Simulation summary

AlBBiGa4N4Sb (Cm, No. 8); PBEsol; density of states within about 0.4 eV of the Fermi level: 0.229 states/eV per atom; highest zone-centre vibration of the computed cell: 911.1 cm⁻¹
PtAg3 (I4/mmm), Au substituting for Ag (site 1 of 2), 1 in 24; PBEsol; density of states within about 0.4 eV of the Fermi level: 0.299 states/eV per atom
Cu2LaPt3 (P6/mmm, No. 191), neutral La-on-Cu antisite defect (La_Cu), supercell of 36 atoms; HISS; density of states within about 0.4 eV of the Fermi level: 0.353 states/eV per atom
WTi2VO8 (Cmmm); r2SCAN (remark: not the ground state); density of states within about 0.4 eV of the Fermi level: 0.330 states/eV per atom; spin polarisation near the Fermi level: 59.00 %; largest spin moment on one atom: 1.822 μB
delafossite PdCoO2 (R-3m), Pt substituting for Pd, 14.3% Pt; r2SCAN; density of states within about 0.4 eV of the Fermi level: 0.172 states/eV per atom
B6HfSc2 (P6/mmm, No. 191), neutral B vacancy (V_B), supercell of 27 atoms; mBEEF; density of states within about 0.4 eV of the Fermi level: 0.293 states/eV per atom
Cu3Nb4 (Cmmm, No. 65), substitutional Pt impurity at the Cu site (Pt_Cu), sublattice concentration 1/12; rVV10; density of states within about 0.4 eV of the Fermi level: 0.904 states/eV per atom
Nb2WSi6 (C222), neutral W vacancy, 36-atom cell; HSE06; density of states within about 0.4 eV of the Fermi level: 0.253 states/eV per atom
CaY3Pt8 (P3m1); MS-B86bl; density of states within about 0.4 eV of the Fermi level: 0.627 states/eV per atom
Fe2MnSi (Fm-3m, No. 225), substitutional Cr impurity at the Mn site (Cr_Mn), sublattice concentration 1/8; r2SCAN (remark: doubtful); density of states within about 0.4 eV of the Fermi level: 0.595 states/eV per atom; spin polarisation near the Fermi level: 73.68 %; net spin moment of the cell: 19 μB; largest spin moment on one atom: 2.798 μB
Mo2NbReS8 (Pmm2, No. 25); LDA; density of states within about 0.4 eV of the Fermi level: 0.392 states/eV per atom
Ga6Y (P4/nbm, No. 125), neutral native Ga interstitial (Ga_i), supercell of 28 atoms; LDA; density of states within about 0.4 eV of the Fermi level: 0.255 states/eV per atom
S6Se2Ta3W (Imm2, No. 44), substitutional P impurity at the Se site (P_Se), sublattice concentration 1/4; rVV10; density of states within about 0.4 eV of the Fermi level: 0.532 states/eV per atom
Cu8V (I4/mmm, No. 139); HSE03 (remark: not the ground state); density of states within about 0.4 eV of the Fermi level: 0.303 states/eV per atom; spin polarisation near the Fermi level: 7.35 %; largest spin moment on one atom: 2.349 μB
La3Pt4Zn2Cd2 (Imm2); LDA; density of states within about 0.4 eV of the Fermi level: 0.532 states/eV per atom
Ir2PdY3 (Cmmm, No. 65); PBEsol; density of states within about 0.4 eV of the Fermi level: 0.439 states/eV per atom